Computed values

| Crystal | Space group | System | Functional | Remark | Result |
|---|---|---|---|---|---|
| hydroxylated (-111) surface of monoclinic HfO₂ with 2.3 terminal OH/nm² and 2.3 bridging OH/nm² | - | band of the W-F stretch of F bonded to Hf and W (mixed with the Hf-F stretch of F bonded to Hf and W; skeletal bend at W bonded to five F and two O; one mode per cell) at the reacting site after the step O-H* + WF6 → O-WF5* + HF, 1.3 nm² cell | GGA-PBEsol | other bonds also changed, which the equation doesn't show; the product may have lower forms | mean length of the stretching bonds 2.093 Å |
| F-covered Si₀.₅Ge₀.₅(100) surface (2×1, 1 F on each dimer atom) | - | etch step (*Ge)(*Si)(*SiF)GeF + F2(g) → (*Si)(*SiF)GeF2 + *GeF (F2 breaking the Ge-Ge back bond), at the Ge that starts bonded to F at 1.75, Si at 2.40, Si at 2.47 and Ge at 2.43 Å, whose 2.43 Å bond breaks, 1.22 nm² cell | r²SCAN+rVV10 | its k-points omit Γ, so the gap may be too wide; one random arrangement of the alloy | calculated gap of the thin slab with its surface states (before the step) 1.41 eV; calculated gap of the thin slab with its surface states (after the step, with any gaseous product gone) 1.59 eV |
| amorphous In₂O₃ | - | In atom (bonded to 6 O; 3.93 Å from the defect) at interstitial H (charge -1; as a hydroxyl; nearest metals In at 2.7 Å, In at 2.8 Å, In at 2.9 Å, In at 3.2 Å and In at 3.7 Å) | LAK on r²SCAN geometries | such values missed their lab check, which had only other elements; a learned potential made the glass; metals trap two of the electrons, and in HSE06 such forms are almost never as stable as charge +1 | quadrupole coupling C_Q of ¹¹⁵In 167 MHz |
| SiHCl₃* → SiCl₃* + H* on Rh(100) | - | - | harmonic transition-state theory on r²SCAN+rVV10//rev-vdW-DF2 | the same calculation in rev-vdW-DF2 missed its lab check on barriers; it probably has a faster way to split; the saddle is mainly another motion than the bond's breaking | log10 of the forward rate constant in s⁻¹ (200 °C) 10.1; log10 of the forward rate constant in s⁻¹ (300 °C) 10.4; log10 of the forward rate constant in s⁻¹ (400 °C) 10.7; log10 of the backward rate constant in s⁻¹ (300 °C, per site at unit coverages) -8.0; log10 of the reaction probability per collision from the gas (300 °C) 0.0 |
| amorphous In-Ga-Zn oxide (In:Ga:Zn = 5:1:3) | - | In atom (bonded to 5 O at 2.06 to 2.49 Å), defect-free, quenched sample 6 | LAK on r²SCAN geometries | such values missed their lab check, which had only other elements; a learned potential made the glass | quadrupole coupling C_Q of ¹¹⁵In -147 MHz |
| MoN | Pnma | dissolved Sc, rich limits set by the pure elements or spontaneous vacancies, ignoring other compounds | r²SCAN | this method missed its lab check; the perfect host can distort, which makes this less sure; this route is in doubt | equilibrium activation energy of diffusion by Mo vacancies, from its most stable site (Mo-rich) 3.56 eV; equilibrium activation energy of diffusion by Mo vacancies, from its most stable site (N-rich) 2.53 eV |
| the aqueous cleavage of the Ge-O bond of Ge(OH)3-OGe(OH)3 (a cluster model of GeO2) by H3PO4 | - | 4 further explicit waters, etchant at 1 mol/L, associative path | ωB97M-V/SMD//B3LYP-D4 | this method missed its lab check | electronic energy of the reactant complex relative to the separated reactants -70.4 kJ/mol; electronic energy of the first transition state relative to the separated reactants (Ge-O forms) -50.3 kJ/mol; electronic energy of the first intermediate relative to the separated reactants (adduct) -61.8 kJ/mol; electronic energy of the second transition state relative to the separated reactants (H transfer) -50.1 kJ/mol; electronic energy of the second intermediate relative to the separated reactants (adduct) -56.4 kJ/mol; electronic energy of the third transition state relative to the separated reactants (Ge-O breaks) -51.4 kJ/mol |
| amorphous In-Ga-Zn oxide (In:Ga:Zn = 1:4:1) | - | O atom (neighbours Ga at 1.87 Å (which has 4 O), Ga at 1.90 Å (5 O), Zn at 2.00 Å (4 O)), defect-free, quenched sample 4 | r²SCAN | not checked against measurements; a learned potential made the glass | initial-state O 1s binding-energy shift (relative to its element's mean in the defect-free film) -0.33 eV |
| amorphous In-Zn mixed oxide with a molar In-to-Zn ratio of 5:1 | - | O atom (bonded to 4 In; 2.74 Å from the defect) at an O vacancy holding one H (charge +1; as H on metal; the missing O was bonded to 3 In and 1 Zn; nearest metals In at 2.1 Å, In at 2.2 Å, In at 2.6 Å, Zn at 3.3 Å and In at 3.4 Å) | HSE06 on r²SCAN geometries | such values missed their lab check; a learned potential made the glass | quadrupole coupling C_Q of ¹⁷O -2.09 MHz |
| the reaction HfHCl2* → HfHCl* + Cl* on Hf/N-terminated HfN(100) | - | - | harmonic transition-state theory on r²SCAN+rVV10//rev-vdW-DF2 | the same calculation in rev-vdW-DF2 missed its lab check on barriers | log10 of the forward rate constant in s⁻¹ (200 °C) 5.1; log10 of the forward rate constant in s⁻¹ (300 °C) 6.4; log10 of the forward rate constant in s⁻¹ (400 °C) 7.4; log10 of the backward rate constant in s⁻¹ (300 °C, per site at unit coverages) 8.0 |
| the aqueous cleavage of the Al-As bond of Al(OH)2(H2O)-AsH2 (a cluster model of AlAs) by water | - | 3 further explicit waters, in pure water, hydrolysis | ωB97M-V/SMD//B3LYP-D4 | this method missed its lab check; includes the metal's uptake of water; the metal may hold too few waters | Gibbs energy of the reactant complex relative to the separated reactants (25 °C) -11.6 kJ/mol; Gibbs energy of the first transition state relative to the separated reactants (Al-As breaks, 25 °C) 25.1 kJ/mol; Gibbs energy of the intermediate relative to the separated reactants (with the bond broken and no new group other than water on the metal, 25 °C) 5.7 kJ/mol; Gibbs energy of the product complex relative to the separated reactants (25 °C) -80.7 kJ/mol |
| wurtzite GaN | - | Na at an interstitial site (Naᵢ), charge +1, no free-carrier scattering, 1e20 defects/cm³ | r²SCAN + T-matrix and Boltzmann transport | this method missed its lab check on dopants that give free carriers; the defect's scattering is probably a little low | mean phonon-defect scattering rate (1 THz) 0.036 ns⁻¹; mean phonon-defect scattering rate (1.5 THz) 0.19 ns⁻¹; mean phonon-defect scattering rate (2 THz) 0.63 ns⁻¹; mean phonon-defect scattering rate (3 THz) 4.0 ns⁻¹; mean phonon-defect scattering rate (4 THz) 44 ns⁻¹; mean phonon-defect scattering rate (6 THz) 89 ns⁻¹ |
| InP | #216 | PKA on the In sublattice, bonded to 4 P, 144-atom cell at 0 K, kicked along [0.34 0.92 -1], 49° from pointing at a bonded neighbour, on a line that passes 1.0 Å from the In atom 4.0 Å ahead, one trajectory after a recoil of 14.3 eV | r²SCAN molecular dynamics | - | time of the highest potential energy 190.9 fs; distance of the struck atom from its site (at the highest potential energy) 4.23 Å; closest In-In approach in the cell 2.28 Å; closest In-P approach in the cell 2.18 Å; closest P-P approach in the cell 3.03 Å |
| polar orthorhombic (Pca21) Hf0.75Zr0.25O2 with Al on 6.25% of the cation sites and compensating vacancies on 1.56% of the O sites | - | stress-free, one quasi-random Hf23Zr7Al2O63 cell, single domain, axis 1 the long one and 3 along the polarization as counted from fluorite | r²SCAN | not checked against measurements | elastic constant C44 75 GPa; elastic constant C55 60 GPa; elastic constant C66 99 GPa |
| short-circuited TiN(111)/ZrO₂(001)/TiN(111) capacitor with a polar Pca2_1 film and Ti-terminated electrodes | - | 8 cation planes thick, rock-salt TiN strained to fit the film, abrupt single-domain model, polarization counted from cubic fluorite, with 1/2 O removed and 1/2 N added for each outermost cation at its top interface, polarized away from the top interface | LDA on r²SCAN+rVV10 geometries | the same calculation in HSE06 missed its lab check; a band edge is near the Fermi level in r2SCAN+rVV10, so carriers may spill into the film; electrons in the film probably pin an interface's barrier | electron barrier (interface that the polarization points away from) 0.80 eV; electron barrier (interface that the polarization points toward) 0.23 eV; hole barrier (interface that the polarization points away from) 3.02 eV; hole barrier (interface that the polarization points toward) 3.59 eV |
| first-order saddle point of the gas-phase ligand-exchange reaction Pt(CH₃)₂(CO)₂ + SiH₃N(CH₃)₂ -> Pt(N(CH₃)₂)(CH₃)(CO)₂ + SiH₃CH₃ | - | singlet path | ωB97X-D3(BJ) | - | magnitude of the imaginary frequency 305 cm-1; total Hirshfeld charge on the first reactant's atoms 0.12 e |